amorphous-phase InGaZnO4, O atom (bonded to 2 In, 1 Ga and 1 Zn; 3.11 Å from the defect) at an O vacancy (charge 0; the missing O was bonded to 2 In and 2 Zn; nearest metals In at 1.7 Å, Zn at 1.8 Å, In at 2.4 Å, Ga at 3.0 Å and Zn at 3.5 Å) by r²SCAN (remark: not checked against measurements; a learned potential made the glass; includes a lasting rearrangement of the glass; with the core hole its sign may differ) -> initial-state O 1s binding-energy shift (relative to its element's mean in the defect-free film) 0.13 eV, initial-state O 1s binding-energy shift (relative to the same atom without the defect) -0.11 eV